Simulation summary

When hydrolytic Si–O bond scission of Si(OH)F2-OH by H3O⁺ in aqueous acid (3 further explicit waters, etchant at 1 mol/L, associative path) is calculated with ωB97M-V/SMD//B3LYP-D4 (remark: this method missed its lab check; probably too high, as the hydronium must stay beside the bond), the Gibbs free energy of the reactant complex relative to the separated reactants at 25 °C is 28.2 kJ mol⁻¹, the Gibbs free energy of the first transition state (Si-O bond formation) relative to the separated reactants at 25 °C is 58.2 kJ mol⁻¹, the relative Gibbs energy of intermediate 1 (adduct, 25 °C, separated reactants = 0) is 51.2 kJ mol⁻¹, the ΔG(separated reactants → adduct Int2) at 25 °C is 55.2 kJ mol⁻¹, the Gibbs free energy change for forming the third intermediate (adduct) from the isolated reactants at 25 °C is 52.1 kJ mol⁻¹ and the G(TS4) − G(separated reactants) for Si-O cleavage at 25 °C is 57.6 kJ mol⁻¹.

We ran PBE0-D3(BJ)/SMD//B3LYP-D4 with no outer waters on the aqueous conversion of [Cd(C2H3N3)(H2O)5]²⁺ (octahedral, singlet, ligand bound by 1 ring N, protonated at ring N) to [Cd(C2H3N3)(H2O)4]²⁺ (trigonal bipyramidal, singlet, ligand bound by 1 ring N, protonated at ring N) (balanced by liquid water; ligand, in any protonation state: 1,2,4-triazole) (remark: not checked against measurements) and found that its standard free energy change ΔG° at 25 °C is 3.4 kJ mol⁻¹.

We ran HSE06-D3(BJ)//r²SCAN+rVV10 on the reaction MoF6 → MoF5* + F* at a full inhibitor layer of trimethoxy(propyl)silane (bound by Si(nPr)(OMe)3 + H* → SiC5H13O2* + CH4O; 2.8 per nm²), less one molecule per cell, on amorphous SiO2 with 4.1 OH per nm² (1.45 nm² cell) (remark: not checked against measurements; an unconfirmed saddle; one patch of a glass that a learned potential made; the slab has a lower form) and found that its apparent activation energy relative to the separated reactants is 0.45 eV and its activation barrier from the adsorbed state is 0.98 eV.

When an In atom (bonded to 5 O; 2.76 Å from the defect) at interstitial H (charge -1; as a hydroxyl; nearest metals Zn at 2.3 Å, Ga at 2.3 Å, In at 2.6 Å, In at 2.8 Å and In at 2.8 Å) in low-density a-InGaZnO4 model with ρ = 4.75 g·cm⁻³ is calculated with LAK on r²SCAN geometries (remark: such values missed their lab check, which had only other elements; a learned potential made the glass; it may ionize in a larger cell; metals trap two of the electrons, and in HSE06 such forms are almost never as stable as charge +1; includes a lasting rearrangement of the glass), the indium-115 quadrupolar coupling C_Q is 221 MHz.

We ran PBEsol on r²SCAN+rVV10 geometries on a free-standing (011) film of 5 cation layers cut from polar orthorhombic (Pmn21) HfO2 (indexed on a 3.4 × 5.1 × 3.8 Å cell, with 4 H2O taken up on each face per 43 Å² cell, faces named by its polarization as cut) (remark: not checked against measurements) and found that its ΔE_bulk of the parent phase relative to the m-phase (P21/c) is 115.1 meV per cation.

When the aqueous equilibrium [In(NH2OH)2(H2O)4]³⁺ + NH2OH ⇌ [In(NH2OH)3(H2O)3]³⁺ + H2O (ligand, in any protonation state: hydroxylamine) is calculated with ωB97M-V/SMD//B3LYP-D4 with no outer waters (remark: this method missed its lab check; the method's mean absolute error on like measurements is 8.1 log units), the log stability constant (log₁₀ K) at 25 °C is 2.8 and the standard-state reaction Gibbs free energy (25 °C) is -16.1 kJ mol⁻¹.

We ran HSE06 on r²SCAN+rVV10 geometries on polar orthorhombic (Pca21) HfO2 with La on 12.5% of the cation sites and Nb on 12.5% of the cation sites (stress-free, one quasi-random Hf24La4Nb4O64 cell, uniform polarization reversal with oxygen crossing the cation planes, through Pbcm) (remark: not checked against measurements) and found that its activation barrier for ferroelectric switching is 142.6 meV per formula unit.

We ran PBEsol on wurtzite Al0.75Sc0.25N with Zn on 4.17% of the cation sites and O on 4.17% of the anion sites (stress-free, one quasi-random Al34Sc12Zn2N46O2 cell) (remark: not checked against measurements) and found that its cell parameter a is 3.226 angstrom and its unit-cell edge c is 5.012 angstrom.

We ran r²SCAN+rVV10//rev-vdW-DF2 on CH3C(C)CHC(C)CH3(a) → CH3C(C)CH(a) + CH3CC(a) on nitrogen-precovered ruthenium (0001) at 3.9 N nm⁻² (1.02 nm² cell) (remark: the same calculation in rev-vdW-DF2 missed its lab check on clean surfaces' barriers; the layer rearranges into a higher form than its reference, and a lower one may exist; the search may have missed a lower arrangement of the layer) and found that its activation energy from the adsorbed reactant is 1.55 eV, its reverse activation barrier from the separately adsorbed products is 0.78 eV and its transition-state destabilization relative to the clean surface, both energies referenced to the gas (positive = less stable) is 1.14 eV.

We ran PBEsol on interstitial B at the coincidence interface of Si-terminated CoSi2(111) with β-Si3N4(0001) (one solute atom per 0.49 nm², matched at 4:1 surface cells, rotated by 0°, Si3N4 strained by -1.2% and -1.2%) (remark: the same calculation in r2SCAN missed its lab check; an idealized interface, with no sites tried inside the Si3N4; the fracture surfaces are metastable) and found that its effect of solute on work of separation, per solute atom, Rice-Wang (positive = cohesion-enhancing, negative = embrittling), CoSi2-side fracture surface carrying the solute is -0.47 eV.

We ran r²SCAN with HSE06 band edges + a polaron self-interaction correction on Na substituting for Al in ordered In0.125Al0.875N (space group Cm) (an ordered alloy, on the 2a site with 4 N neighbours at a mean 1.91 Å) and found that its zero-phonon line energy E_ZPL for capture of an electron by the defect with charge -1 is 2.51 eV, its relaxation energy for electron capture in charge state -1 is 0.63 eV, its average phonon energy ⟨ħω⟩ for electron trapping at a defect of charge -1 is 73 meV, its lower limit of the Huang-Rhys parameter for electron capture at q = -1 is 8.6, its classical energy barrier to non-radiative electron capture by the defect in charge state -1 is 1.41 eV and its emission FWHM at 300 K for electron capture in charge state -1 is 0.53 eV.

When NO adsorbed on the Si-terminated TaSi2(10-12) surface is calculated with rev-vdW-DF2 (remark: the surface itself rearranges), the closest N(ads)–Si(surf) contact is 1.79 angstrom, the closest N(ads)–Ta(surf) contact is 2.10 angstrom, the closest O(ads)–Ta(surf) contact is 2.00 angstrom and the intramolecular N–O bond length of the adsorbed species is 1.42 angstrom.